{"formula": "TiVMoRuN2", "sg": "C2", "xc": "r2SCAN meta-GGA", "density of states within about 0.4 eV of the Fermi level [states/eV per atom]": 0.588, "highest zone-centre vibration of the computed cell [cm⁻¹]": 677.4, "energy of mixing from Ti2MoRuN2 and V2MoRuN2 in the Imm2 structure [meV/atom]": -6.185}
{"formula": "lead dioxide (PbO2)", "sg": "C2/m", "xc": "SCAN", "density of states within about 0.4 eV of the Fermi level [states/eV per atom]": 0.316}
{"formula": "TaV2Pd2", "sg": "Fmmm", "xc": "r2SCAN meta-GGA", "density of states within about 0.4 eV of the Fermi level [states/eV per atom]": 0.914, "highest zone-centre vibration of the computed cell [cm⁻¹]": 260.4, "energy of mixing from Ta3Pd2 and V3Pd2 in the I4/mmm structure [meV/atom]": 63.70}
{"formula": "MgMn2O3", "sg": "Immm", "case": "lattice fixed to that of MgCu2O3", "xc": "vdW-DF-cx", "density of states within about 0.4 eV of the Fermi level [states/eV per atom]": 0.347, "spin polarisation near the Fermi level [%]": -6.56, "largest spin moment on one atom [μB]": 4.093}
{"formula": "TiTaNbC3", "sg": "P-3m1", "xc": "DFT-LDA", "density of states within about 0.4 eV of the Fermi level [states/eV per atom]": 0.312}
{"formula": "NbCo", "sg": "P4/mmm", "xc": "rVV10", "density of states within about 0.4 eV of the Fermi level [states/eV per atom]": 1.233}
{"formula": "ordered NbAs0.125P0.875", "sg": "Cmm2", "xc": "DFT (PBEsol)", "density of states within about 0.4 eV of the Fermi level [states/eV per atom]": 0.256, "shear modulus (Hill average) [GPa]": 114.0, "Young's modulus (Hill average) [GPa]": 287.4, "Poisson's ratio (Hill average)": 0.260, "longitudinal speed of sound in a polycrystal [km/s]": 7.183, "transverse speed of sound in a polycrystal [km/s]": 4.089}
{"formula": "TiFePt2", "sg": "Fmmm", "xc": "PBEsol+SOC", "density of states within about 0.4 eV of the Fermi level [states/eV per atom]": 0.706, "largest spin moment on one atom [μB]": 2.600, "largest orbital moment on one atom, in size [μB]": 0.066}
{"formula": "Nb3SeO8", "sg": "C2/m", "xc": "rVV10", "density of states within about 0.4 eV of the Fermi level [states/eV per atom]": 0.616}
{"formula": "aluminum diboride (AlB2)", "sg": "P6/mmm", "xc": "optB86b-vdW", "density of states within about 0.4 eV of the Fermi level [states/eV per atom]": 0.127}
{"formula": "BaAuAgGe2", "sg": "F222", "xc": "r2SCAN meta-GGA", "density of states within about 0.4 eV of the Fermi level [states/eV per atom]": 0.369}
{"formula": "ordered Ta0.75Nb0.25SbO", "sg": "P1", "xc": "r2SCAN meta-GGA", "density of states within about 0.4 eV of the Fermi level [states/eV per atom]": 0.381}
{"formula": "In2Ga5N6Sb", "sg": "R3m", "xc": "r2SCAN meta-GGA", "density of states within about 0.4 eV of the Fermi level [states/eV per atom]": 0.097}
{"formula": "LiTi2C", "sg": "Cm", "xc": "GAM", "density of states within about 0.4 eV of the Fermi level [states/eV per atom]": 0.786}
{"formula": "Sc10CuAu", "sg": "I4/mmm", "xc": "r2SCAN meta-GGA", "remark": "doubtful: two programs disagree under PBEsol", "density of states within about 0.4 eV of the Fermi level [states/eV per atom]": 0.993, "largest spin moment on one atom [μB]": 0.867}
{"formula": "ordered HfS1.25Te0.75", "sg": "P3m1", "case": "lattice fixed to that of Ti4S5Te3", "xc": "r2SCAN+rVV10", "density of states within about 0.4 eV of the Fermi level [states/eV per atom]": 0.258}